crystal, case, theory, remark, result
Cl-terminated Si(100)-(2×1) (one Cl per dimer atom), "etch step Cl2(g) → Cl (on the site's neighbour Si) + Cl (on the site's own Si), with the surface's Si-Si (the named bond) parted (the first reaction of Cl2 near the Si-Si dimer bond of (*O)(*Si)(*SiCl)SiCl; O inserted in one of its back bonds), simulation cell of 1.18 nm²", transition-state theory on r2SCAN+rVV10, this method missed its lab check on barriers; another bond may react more easily, log10 of the reaction rate per free site in s⁻¹ from the gas phase at 1 Torr and 25 °C -4.4; log10 of the reaction rate per free site in s⁻¹ from the gas phase at 1 Torr and 250 °C -1.5; log10 of the reaction rate per free site in s⁻¹ from the gas phase at 1 Torr and 600 °C 0.3; log10 of the rate constant in s⁻¹ for reaction from the adsorbed state at 25 °C 2.2; log10 of the rate constant in s⁻¹ for reaction from the adsorbed state at 250 °C 6.3
"alpha-cristobalite SiO₂ (101) surface, single silanol coverage 4.9 /nm²", "reaction O-MoCl4* + GeH4 → O-MoHCl3* + GeH3Cl (ligand swap with a co-reactant; following O-H* + MoCl5 → O-MoCl4* + HCl; the grafted Mo is bonded to one O of the surface), A = 1.63 nm² per surface cell", transition-state theory on rev-vdW-DF2//r2SCAN+rVV10, not checked against measurements, log10 of the reaction rate per free site in s⁻¹ from the gas at 1 Torr and 100 °C -7.1; log10 of the reaction rate per free site in s⁻¹ from the gas at 1 Torr and 200 °C -5.1; log10 of the reaction rate per free site in s⁻¹ from the gas at 1 Torr and 300 °C -3.8; log10 of the reaction rate per free site in s⁻¹ from the gas at 1 Torr and 400 °C -2.9